Calculated properties

DFT-r2SCAN run on diffusion of the pair of substitutional Ag and a vacancy on Ru sites in bulk CsCl-type RuAl (remark: not checked against measurements) finished: migration barrier = 2.26 eV
optB86b-vdW on r²SCAN geometries run on AlMo3 [Pm-3n], vacancy-assisted Sc migration, on the Mo sublattice, in a pair with one Mo vacancy (remark: not checked against measurements; an upper bound; activation energies built on it missed their lab check) finished: migration barrier (along [010]) = 3.77 eV, upper bound on the migration barrier (in all three dimensions) = 3.90 eV, top of the highest hop in which the guest moves (above the lowest guest-vacancy pair) = 2.68 eV